[LAK on r2SCAN geometries] amorphous InGaZnO4, Ga atom (bonded to 5 O; 2.54 Å from the defect) at interstitial H (charge +1; as a hydroxyl; nearest metals Zn at 2.5 Å, Ga at 2.5 Å, In at 2.6 Å, Zn at 2.6 Å and In at 2.9 Å) (remark: such values missed their lab check; a learned potential made the glass; includes a lasting rearrangement of the glass): ⁷¹Ga quadrupolar coupling constant C_Q = -17.3 MHz